Computed values

According to PBEsol on HSE06 geometries, interstitial Rh in wurtzite GaN (P63mc) (charge +2, spin 1/2, about Cs symmetry, nucleus: Ga with 4 N at 1.82 to 2.11 Å and 1 Rh at 2.30 Å, 2.3 Å from the atom with the most spin, mean of 2 alike) (remark: the isotropic part lacks core polarization) has an isotropic hf interaction constant a of ⁶⁹Ga of -27.2 MHz and a dipolar hyperfine coupling T(⁶⁹Ga) (A∥ = A_iso + 2T) of 2.13 MHz.